| Formula | Symmetry | System | Functional | Remark | Result |
|---|---|---|---|---|---|
| a Ge dangling bond (backed by three Si) near the interface of SiO2 on relaxed Si0.75Ge0.25(001) | - | 0.5 Å into the Si0.75Ge0.25 from interface 2, total charge 0, reaction: Ge• + H2O → Ge-OH + H | LC-ωPBE | one path at one site in one model; the released atom ends up bonded, not free; the products have a lower arrangement; not checked against measurements | final-state energy relative to the isolated neutral dangling bond and gas-phase H2O 1.32 eV |
| InP | No. 216 | Ge_P at the P core of the 90° Shockley partial dislocation, Burgers vector 1/6⟨112⟩, line along ⟨110⟩, glide plane (111), core structure: glide set, with the double-period reconstruction, one defect per 16.7 Å of line | r2SCAN | this method missed its lab check in Si; includes the potential of a charged line, which depends on the cell | dislocation binding energy of the defect with charge -1, positive if attractive 1.01 eV |
| Ni(iPr-amd) adsorbed on Al-terminated NiAl(100) | - | iPr-amd: N,N'-diisopropylacetamidinate | r2SCAN+rVV10//rev-vdW-DF2 | the same calculation in rev-vdW-DF2 missed its lab check | ΔE_form (ref. Ni(s), CH4(g), NH3(g), H2(g)) 4.89 eV |
| Ni2Al3 | P-3m1 | Zn on Ni's site, rich limits set by the pure elements or spontaneous vacancies, ignoring other compounds | r2SCAN | not checked against measurements | heat of solution of bulk zinc at the Ni-rich limit 1.35 eV; heat of solution of bulk zinc at the Al-rich limit -0.25 eV |
| amorphous Ga-Zn-O with Ga:Zn = 5:1 | - | Ga atom (bonded to 4 O and 1 H; to 4 O without the defect; 2.05 Å from the defect) at interstitial H (charge -1; as H on metal; nearest metals Ga at 1.6 Å, Ga at 2.1 Å, Ga at 2.5 Å, Ga at 3.0 Å and Ga at 3.7 Å) | r2SCAN | not checked against measurements; a learned potential made the glass; usually not the lowest form at this charge; includes a lasting rearrangement of the glass; without the cell's charged background, about 0.2 eV higher per unit of positive charge; with the core hole its sign may differ | Ga 1s binding energy shift in the initial-state approximation, relative to the Ga mean in the pristine film -0.21 eV; initial-state chemical shift of the Ga 1s XPS binding energy from the same atom's defect-free value -0.03 eV |
| dissociative attachment process e + PtBr2(CO)2 → Br + PtBr(CO)2⁻ in the gas phase | - | - | CCSD(T)//ωB97X-D3(BJ) | not checked against measurements | thermochemical onset at 0 K -0.35 eV |
| SiH2F2 on Si-terminated Mo5Si3(110) | - | - | r2SCAN+rVV10//rev-vdW-DF2 | the same calculation in rev-vdW-DF2 missed its lab check | Ead (negative = bound) -1.39 eV; energy of formation from HF(g), SiH4(g) and H2(g) -3.99 eV |
| amorphous In-Ga-Zn oxide (In:Ga:Zn = 1:4:1) | - | O atom (bonded to 1 Ga and 2 Zn; 2.79 Å from the defect) at an O vacancy holding one H (charge +1; as H on metal; the missing O was bonded to 1 In, 1 Ga and 1 Zn; nearest metals Ga at 2.1 Å, Zn at 2.1 Å, In at 2.7 Å, Ga at 2.7 Å and Zn at 3.1 Å) | LAK on r2SCAN geometries | such values missed their lab check; a learned potential made the glass | electric quadrupole coupling constant C_Q of the O-17 nucleus 3.05 MHz |
| amorphous 3:1:1 indium-gallium-zinc oxide | - | Ga atom (bonded to 4 O; to 5 O without the defect; 2.09 Å from the defect) at an O vacancy (charge +2; the missing O was bonded to 1 In and 2 Ga; nearest metals Ga at 2.1 Å, Ga at 2.2 Å, In at 2.8 Å, In at 3.4 Å and In at 3.5 Å) | HSE06 on r2SCAN geometries | such values missed their lab check; a learned potential made the glass | C_Q (e²qQ/h) of ⁷¹Ga -23.4 MHz |
| amorphous In-Ga-Zn oxide (In:Ga:Zn = 5:1:6) | - | O atom (bonded to 2 In and 2 Zn; 3.10 Å from the defect) at an O vacancy holding one H (charge +1; as H on metal; the missing O was bonded to 2 In and 2 Zn; nearest metals Zn at 2.0 Å, In at 2.1 Å, In at 2.1 Å, Ga at 3.7 Å and Ga at 3.7 Å) | r2SCAN | not checked against measurements; a learned potential made the glass; includes a lasting rearrangement of the glass; without the cell's charged background, about 0.2 eV higher per unit of positive charge; with the core hole its sign may differ | O 1s binding energy shift in the initial-state approximation, relative to the O mean in the pristine film 0.10 eV; initial-state chemical shift of the O 1s XPS binding energy from the same atom's defect-free value 0.07 eV |
| Ta2N | No. 162 | C bound to the N vacancy, lowest-energy N site, C coordinated to 6 Ta | r2SCAN | - | lowest of the three local vibrational mode energies of C (host atoms fixed) 83 meV; ħω_2 of C in the frozen host (ω1 ≤ ω2 ≤ ω3) 84 meV; highest C vibrational frequency ħω in the rigid-lattice approximation 84 meV |
| TaN | No. 189 | He bound to the N vacancy, He neighbors: 3 Ta + 1 N, incl. vacancy formation energy, μ(He) from He(g), μ(N) from elemental N | r2SCAN | not checked against measurements | solution energy without ZPE correction 7.57 eV; E_sol (with ZPE) 7.69 eV |
| gallium interstitial near the heterointerface of an amorphous Al2O3 film on amorphous InGaZn4O7 | - | within amorphous Al2O3, 4.6 Å off interface 2, attached to 4 O in charge state q = +3, to 1 O in charge state q = +1 | HSE06 | one site in one model; a metastable level; this method missed its lab check; includes rebonding | charge transition level above the a-InGaZn4O7 VBM for +1 → +2, at the fixed geometry of the initial charge state 0.72 eV; relaxation energy after the vertical transition from charge +1 to +2 1.70 eV; offset ΔQ of the potential energy minima in the configuration coordinate diagram, +2/+1 5.1 amu^½ Å |
| BaTiO3 | P4mm | tetragonal perovskite structure, in tension along [111], other stresses relaxed | r2SCAN | in r2SCAN the structure is unstable, or nearly so, even before it's strained | true stress σ at a tensile strain of 1% 1.15 GPa; true stress σ at a tensile strain of 1.38% 2.02 GPa; true stress σ at a tensile strain of 1.75% 2.80 GPa; true stress σ at a tensile strain of 2.5% 4.28 GPa; true stress σ at a tensile strain of 5% 8.35 GPa; true stress σ at a tensile strain of 7.5% 11.3 GPa |
| short-circuited thin-film capacitor of (001)-oriented P4mm KNbO3 contacted by the SrO planes of two SrMoO3(001) electrodes | - | 17 cation planes thick, ending in NbO2, cubic perovskite SrMoO3 strained to fit the film, started as one domain, polarity named as it started | r2SCAN+rVV10 | not checked against measurements | mean out-of-plane polar cation–anion displacement δz in the bulk crystal 0.14 Å |
| 2H-MoSe2 (P63/mmc) with C on 2.08% of the Se sites (6.7×10²⁰ cm⁻³) | - | bulk layered crystal, periodic array of neutral dopants, at the undoped r2SCAN+rVV10 lattice, no spin-orbit coupling | LAK on r2SCAN+rVV10 geometries | not checked against measurements | calculated average in-gap impurity band energy relative to the VBM 0.80 eV; calculated E_min − E_VBM for the impurity band in the gap 0.77 eV; calculated highest energy of the in-gap dopant band relative to the VB edge 0.84 eV; electron filling of the in-gap dopant band 0.0 %; C character of the in-gap impurity band 15 %; fraction of the in-gap impurity band localized on the nearest neighbors of C 11 % |
| bare Cu(111) | - | C atom (bonded to H, 2 C and La; one of 15 alike) of intact adsorbed LaCp3, coverage 1.14 per nm² | r2SCAN on r2SCAN+rVV10 geometries | at best metastable, as a reacted form is lower | C Bader charge (ground state) -0.19 e; Bader atomic charge q(C) in the core-hole final state, hole charge counted -1.28 e; number of electrons gained by the adsorbate on core-hole formation from Bader analysis, which overestimates the charge transfer 0.45; spread of initial-state C 1s binding-energy shifts over like sites (maximum minus minimum) 0.24 eV |
| ZrHfO4 | No. 7 | substitutional Ga on the Hf site adjacent to substitutional Y on the Hf site, polar orthorhombic phase, Hf and Zr in alternate (001) planes, charge -1, spin 1/2, about C1 symmetry, nucleus: Ga with 6 O at 1.95 to 2.10 Å, part of the defect, 1.95 Å from the atom with the most spin | DD-PBE0 on HSE06 geometries | a lower, rearranged state exists; the isotropic part lacks core polarization | A_iso(⁶⁹Ga) -106 MHz; dipolar hyperfine coupling T(⁶⁹Ga) (A∥ = A_iso + 2T) -1.18 MHz |
| bare MgO(100) | - | one impact of a neutral 5 eV H atom, incident along the normal, aimed at a point 0.1 Å from the highest Mg atom, on a line that passes 0.10 Å from Mg at the top and 0.09 Å from O 2.1 Å below the top, slab at 0 K, depths below the host's highest atom, negative above it | r2SCAN molecular dynamics | one trajectory, not a mean | depth z of the projectile 12.7 fs into the simulation -1.84 Å; depth z of the projectile 14.8 fs into the simulation -2.43 Å; depth z of the projectile 17 fs into the simulation -3.02 Å |
| single Ag atom inserted into an organosilicate glass network (SiCOH) with a 2:3 ratio of methyl groups to Si atoms | - | defect charge +1, EF at mid-gap, mean over cells (lowest-energy site in each) | HSE06 on r2SCAN geometries | not checked against measurements; the glass is a bond-switching model | solution energy relative to a free Ag atom -0.64 eV |
| Bi3SbTe6 | R-3m | interstitial As, an ordered alloy, in the growth that favours it most, with chemical potentials relative to the elements of 0 eV for As | r2SCAN+rVV10 with HSE06 band edges | a lower state may be missing; the defect may not keep this charge in a larger cell; not checked against measurements | formation energy at the VBM for charge state +5 1.41 eV; formation energy at the VBM for charge state +4 1.04 eV |
| SiF adsorbed on Si/Ti-terminated Ti5Si3(0001) | - | slab cell with a surface area of 1.44 nm² | r2SCAN+rVV10//rev-vdW-DF2 | not checked against measurements; run without spin, with rev-vdW-DF2's change with spin added | integral formation energy per adsorbate at 9.7 nm⁻² coverage, vs. HF(g), SiH4(g) and H2(g) -1.57 eV; integral formation energy per adsorbate at 12.5 nm⁻² coverage, vs. HF(g), SiH4(g) and H2(g) -1.47 eV; integral formation energy per adsorbate at 13.2 nm⁻² coverage, vs. HF(g), SiH4(g) and H2(g) -1.45 eV; integral formation energy per adsorbate at 14.6 nm⁻² coverage, vs. HF(g), SiH4(g) and H2(g) -1.35 eV |
| Al2Pt | No. 225 | fluorite structure, (110)[1-10] shear, other stress components relaxed | r2SCAN | past the first instability in r2SCAN | shear stress based on instantaneous area at a shear strain γ of 14% 5.17 GPa; shear stress based on instantaneous area at a shear strain γ of 17.5% 6.30 GPa; shear stress based on instantaneous area at a shear strain γ of 21% 7.62 GPa; shear stress based on instantaneous area at a shear strain γ of 24.5% 9.18 GPa; shear stress based on instantaneous area at a shear strain γ of 28% 11.0 GPa; shear stress based on instantaneous area at a shear strain γ of 31.5% 13.0 GPa |
| RuCp2 adsorbed on amorphous Si3N4 with 4.3 F and 4.3 NH per nm² | - | molecular adsorption, coverage 0.86 nm⁻² | r2SCAN+rVV10 | one small patch, and a learned potential made the glass; the surface is metastable, as it has a lower form | net atoms-in-molecules (Bader) charge on the adsorbate 0.03 e; adsorption-induced vacuum level shift -0.24 eV |
| γ-polytype InSe (R3m) where Ge occupies 6.25% of the In sites, dopant density 1.1 × 10²¹ cm⁻³ | - | bulk layered crystal, periodic neutral dopants, site beside 3 Se and 1 In (upper half of its layer, along z), undoped r2SCAN+rVV10 lattice, site symmetry 3m, no SOC | TASK on r2SCAN+rVV10 geometries | not checked against measurements; another form is close in energy, and other methods may prefer it; its carriers are neither clearly free nor bound | calculated mean energy of the majority-spin in-gap impurity band above the valence band maximum 1.11 eV; calculated energy of the in-gap impurity band bottom in the majority-spin channel with respect to the valence band edge 0.47 eV; calculated height of the majority-spin in-gap dopant band top above the VB edge 1.40 eV; majority-spin in-gap impurity band (IB) filling factor 79 %; degree of localisation on Ge of the majority-spin impurity band in the gap 25 %; fraction of the majority-spin in-gap impurity band localized on the nearest neighbors of Ge 52 % |
| single Mo adatom on Al(111) with 0.25 ML Si substituted into the top layer | - | - | RPBE | the same calculation in r2SCAN+rVV10 missed its lab check on metal adatoms; the adatom is metastable, as it's lower once it enters or rearranges the surface; the added element's arrangement is assumed | adatom binding energy relative to the free atom (negative = bound) -3.966 eV |
| germanium-doped tetragonal-phase Hf0.75Zr0.25O2 (P42/nmc), doping level 6.25% of cation sites | - | unstressed, disorder represented by a single Hf23Zr7Ge2O64 quasirandom cell | r2SCAN+rVV10 | not checked against measurements; the tetragonal cell is distorted, and is tetragonal only on average; the cell is held, and may deform if free | average high-frequency dielectric constant ε∞ 4.77 |
| hexagonal La2O3 | - | substitutional Al on the La site adjacent to substitutional F on the O site, charge 0, spin 1/2, on the O site with 6 La at a mean 2.73 Å, about C1 symmetry, nucleus: La with 6 O at 2.34 to 2.94 Å and 1 F at 2.72 Å, with the most spin | DD-PBE0 on HSE06 geometries | the cell is far too small for this state | ∫(ρ↑ − ρ↓) dV over the atom's Voronoi cell 0.135 electrons |
| aqueous species VO(NO3)(H2O)4⁺ | - | distorted octahedral, doublet, ligand bound by 1 O; ligand, in any protonation state: nitrate | B3LYP-D4/C-PCM with no outer waters | - | V–O(ligand) bond length 2.021 Å; bond length R(V–O_oxo) 1.575 Å; shortest V–O(aqua) bond length 2.038 Å; longest V–O(aqua) distance 2.250 Å |
| grain boundary diffusion of Co along the Σ5 (210)[001] symmetric tilt grain boundary in fcc Ir | - | - | PBEsol | the same calculation in r2SCAN missed its lab check | migration energy of the substitutional cobalt–iridium vacancy complex along [001] 1.69 eV; migration energy of the substitutional cobalt–iridium vacancy complex along [1-20] 2.04 eV; migration energy of the Co interstitial or interstitialcy along [001] 1.96 eV; migration energy of the Co interstitial or interstitialcy along [1-20] 2.68 eV |
| transfer of one hydrogen atom from AlH(CH3)2* to the surface, leaving Al(CH3)2*, on IrAl(110) (Al/Ir-terminated, 2.9 preadsorbed PF3/nm²) | - | slab cell with a surface area of 1.02 nm² | harmonic transition-state theory on RPBE//rev-vdW-DF2 | no saddle, as the path falls straight to the products | log10(reaction probability per collision from the gas) at 300 °C, site blocking by the layer ignored 0.0 |
| Si0.5Ge0.5(100) with Si–OH and Ge–H on every dimer, alternating between the two sides of the row | - | etch step (*GeH)(*Si)2Si(OH) + H2O(g) + H2O(g) → (*Si)2Si(OH)2 + *GeH2 + H2O(g) (H2O breaking the Si-Ge dimer bond, with a second H2O as the proton's relay), initial d(Si–O) = 1.66 Å, d(Si–Si) = 2.35 and 2.36 Å, d(Si–Ge) = 2.47 Å at the reacting Si, 2.47 Å bond cleaved, 1.22 nm² supercell | RPBE//r2SCAN+rVV10 | not checked against measurements; one random arrangement of the alloy | E(slab with both reactants co-adsorbed) − E(slab) − ΣE(isolated molecules) -0.56 eV; E(separated products) − E(separated reactants) -0.36 eV; ΔE_rxn from isolated reactants to adsorbed products (before desorption) -0.39 eV; desorption energy of the gas-phase product 0.03 eV |